First-principles data

With r2SCAN+U, we obtain for Cr2HF7 (space group I41md, No. 109) a net magnetization of 0.00 μ_B/atom. With HSEsol, we obtain for stannite ZnCu2SiTe4 (space group I-42m, No. 121) a net magnetization of 0.00 μ_B/atom. With r²SCAN, we obtain for Pt4KSbTe3 (space group C2/m, No. 12) a net magnetization of 0.00 μ_B/atom. Calculations on KCuZnAs4 (space group I-4m2) with r2SCAN+rVV10 yield a net magnetization of 0.00 μ_B/atom. Calculations on Pd2AgF6 (space group P42/mnm, No. 136) with r²SCAN yield a net magnetization of 0.11 μ_B/atom. Calculations on CuCs3O3 (space group Cmcm, No. 63) with r²SCAN yield a net magnetization of 0.00 μ_B/atom. With r2SCAN+rVV10, we obtain for Fr4Sb2S5 (space group Cm) a net magnetization of 0.00 μ_B/atom. With r2SCAN+rVV10, we obtain for bismuth orthoborate (space group R3, No. 146) a net magnetization of 0.00 μ_B/atom. Calculations on Pt3Y4Ge4 (space group C2/m, No. 12) with r²SCAN yield a net magnetization of 0.00 μ_B/atom. With r²SCAN, we obtain for PtRb2Te (space group Cmcm, No. 63) a net magnetization of 0.00 μ_B/atom. Calculations on MnCrSb (space group F-43m, No. 216) with r2SCAN+rVV10 yield a net magnetization of 0.11 μ_B/atom. With GGA-PBEsol, we obtain for RhPdO4 (space group Pmmm, No. 47) a net magnetization of 0.00 μ_B/atom. Calculations on HfBe2La2BaO8 (space group P-3, No. 147) with HSE yield a net magnetization of 0.00 μ_B/atom. Calculations on InSc2Cl2F5 (space group I4/mmm, No. 139) with r2SCAN+rVV10 yield a net magnetization of 0.00 μ_B/atom. Calculations on Sr4Ni2Cr2O11 (space group C2/m) with r²SCAN yield a net magnetization of 0.00 μ_B/atom. With BEEF-vdW, we obtain for ZrYb2S4 (space group I4/mmm, No. 139) a net magnetization of 0.00 μ_B/atom. Calculations on NiAs-type platinum monobismuthide with r²SCAN yield a net magnetization of 0.00 μ_B/atom. With r²SCAN, we obtain for Ba2ErRuO6 (space group Fm-3m) (remark: 4f moments left out) a net magnetization of 0.00 μ_B/atom. With vdW-DF3-opt2, we obtain for HgSiTe3 (space group C2/m, No. 12) a net magnetization of 0.00 μ_B/atom. With r²SCAN, we obtain for AgPtPd2 (space group P4/mmm, No. 123) a net magnetization of 0.00 μ_B/atom. With r²SCAN, we obtain for VLiH3 (space group R-3c, No. 167) a net magnetization of 0.00 μ_B/atom. With HSEsol, we obtain for Hg2CaBaO4 (space group R-3m, No. 166) a net magnetization of 0.00 μ_B/atom. Calculations on lanthanum tungsten nitride (space group Pnma, No. 62) with r²SCAN yield a net magnetization of 0.00 μ_B/atom. With r²SCAN, we obtain for BiAgCs2F6 (space group Fm-3m, No. 225) a net magnetization of 0.00 μ_B/atom. Calculations on Zr6CoAl2 (space group P-62m) with r²SCAN (remark: the magnetic order is undecided) yield a net magnetization of 0.14 μ_B/atom. With r²SCAN, we obtain for SrSiTeO6 (space group P-31c, No. 163) a net magnetization of 0.00 μ_B/atom. With HSE, we obtain for Lu8Sr3O15 (space group Cm, No. 8) a net magnetization of 0.00 μ_B/atom. With r²SCAN, we obtain for Ce3Pt2 (space group R-3) a net magnetization of 0.75 μ_B/atom. With r²SCAN, we obtain for TaCo2Al5 (space group I4/mmm) a net magnetization of 0.00 μ_B/atom. Calculations on NiBa2F6 (space group I4/mmm, No. 139) with r2SCAN+rVV10 yield a net magnetization of 0.00 μ_B/atom. Calculations on Tl2AgScF6 (space group P-4m2) with r²SCAN yield a net magnetization of 0.00 μ_B/atom. Calculations on VRuO4 (space group Cc, No. 9) with r²SCAN (remark: the magnetic order is undecided) yield a net magnetization of 0.00 μ_B/atom.